Simulation summary

Calculations on WC-type NbN with GGA-PBE yield a mass per unit volume of 8.11 g/cm^3, an atomisation energy per atom of 7.27 eV/atom and a total DOS at the Fermi energy of 0.11 per eV per atom. Experimentally, NbN (NaCl type, Fm-3m) has a cohesive energy of 7.49 eV per atom. Experimentally, NbN (phase not stated) has a density of 8470 kg/m³.
With r²SCANh, we obtain for Cs2ZrF6 [#164] a formation enthalpy of -3.7 eV/atom.
Calculations on Gd2NiPt [Fm-3m] with r²SCAN yield a mass per unit volume of 11.37 g/cm^3, a formation energy with respect to competing phases of 85 meV per atom, an atomisation energy per atom of 5.31 eV/atom and a total DOS at the Fermi energy of 0.63 per eV per atom.
Calculations on MgInF3 [#148] with DD-r²SCANH with spin-orbit coupling yield an Eg^dir − Eg (DD-r2SCANH) of 1.92 eV.